DFT results

Crystal	Symmetry	System	Method	Remark	Calculated band gap [eV]
NaIn₄I₅	R-3m	biaxial ε_∥ = +1.2%, (0001) plane	r2SCAN+rVV10	-	1.44
neptunium(IV) bromide	I4₁/amd	biaxial ε_∥ = +1.5%, (100) plane	DFT-PBEsol	doubtful	0.00
AlSn2TaO6	Fm-3m	on the lattice of ScSn2TaO6	hybrid DFT (HSE06)	-	2.94
CoNi₅	C2/m	biaxial ε_∥ = +2%, (001) plane	WC	-	0.00
CaMg₂Ag₄	I4/mmm	-	PBEsol+U+SOC	-	0.00
BaMnNiAs2	I-4m2	spins parallel	DFT (LDA)	-	0.00
Pt₃Zn₂Sn	P-3m1	-	hybrid DFT (HSE06)	-	0.00
GdCu2Al3	P6/mmm	-	PBEsol+U	-	0.00
Ti₃Nb₃Ge₄	Amm2	biaxial ε_∥ = +2%, (001) plane	DFT (LDA)	-	0.00
Zn₂CdHg₄STe₆	Cm	-	hybrid DFT (HSE06)	-	0.62
InSbS₃	Cmc2₁	same cell size and shape as InSbSe₃	rev-vdW-DF2	-	0.52
KBi₂NbSe₆	C2/m	-	LC-ωPBE	doubtful	5.09
Ba₄SrTe₅	R-3m	-	hybrid DFT (HSE06)	-	2.34
Sc₂V₂SiGe	I4mm	-	PBEsol+DMFT	-	0.00
NaLuRhSb	P-43m	-	mBEEF	-	0.00
AsSbSeTe₂	C2	at 2 GPa	DFT-PBEsol	-	0.00